Simulation summary

We ran r²SCAN on the (210) surface of Ni2ZnGe3 in C2221 (no spin) and found that its work function Φ is 4.68 eV. When a (10$\bar{1}$) slab of Sn$_2$CuPtNa$_2$ in #11 is calculated with RPBE, the E$_{ads}$(O) from RPBE is 0.50 eV, the ΔE_CO* (RPBE) is -0.82 eV and the RPBE ΔΔE_ads (O − CO) is 1.32 eV. We ran r²SCAN on ordered Ti$_3$In$_{0.5}$Ga$_{0.5}$ in #200 and found that its density is 5.71 g/cm^3, its energy relative to competing phases is 28 meV/atom, its atomisation energy per atom is 4.41 eV per atom and its DOS(E$_F$) is 1.07 per eV per atom. When Ba$_4$SiSb$_4$ in #137 is calculated with r²SCAN, the density is 4.94 g/cm^3, the energy relative to competing phases is 38 meV/atom and the atomisation energy per atom is 3.61 eV per atom. When Ni(NO3)2 in P-1 is calculated with GGA-PBEsol, the G-modulus is 13 GPa and the E-modulus is 29 GPa. We ran r2SCAN+rVV10 on LaCdAsTe in P-3m1 and found that its density is 6.04 g/cm^3, its energy relative to competing phases is 111 meV/atom and its atomisation energy per atom is 3.83 eV per atom. When a (110) slab of VHgAgO$_4$ in #74 is calculated with r²SCAN (remark: may be polar), the γ$_{surf}$ is 0.81 J/m². We ran r²SCAN on SnGa$_2$BeAs$_4$ in #31 and found that its density is 5.24 g/cm^3, its energy relative to competing phases is 11 meV/atom and its atomisation energy per atom is 3.37 eV per atom. When NbBiK$_2$O$_6$ in #26 is calculated with r²SCAN, the enthalpy of formation is -2.00 eV per atom. We ran r²SCAN on a (11$\bar{2}$0) slab of PbBAsO$_5$ in #144 and found that its γ$_{surf}$ is 0.42 J/m². We ran r²SCAN on the (0001) surface of Cd2Sn7Te10 in R-3m and found that its γ$_{surf}$ is 0.07 J/m². We ran r²SCAN on CuPt-ordered InGaP2 in R3m and found that its density is 4.45 g/cm^3, its energy relative to competing phases is 42 meV/atom and its atomisation energy per atom is 3.41 eV per atom. When Fe$_3$Co$_5$Ca$_4$Sr$_4$O$_{24}$ in #1 is calculated with r²SCAN, the computed energy band gap is 0.00 eV. We ran r²SCAN on Ga$_3$NiYSr in #119 and found that its density is 5.61 g/cm^3, its energy relative to competing phases is 39 meV/atom, its atomisation energy per atom is 3.78 eV per atom and its DOS(E$_F$) is 0.50 per eV per atom. We ran r2SCAN+rVV10 on a (110) slab of PbTlPt in #127 and found that its work function Φ is 4.05 eV. We ran r2SCAN+U+rVV10 on the (001) surface of Cs2Ti2O5 in C2/m and found that its IP is 4.73 eV.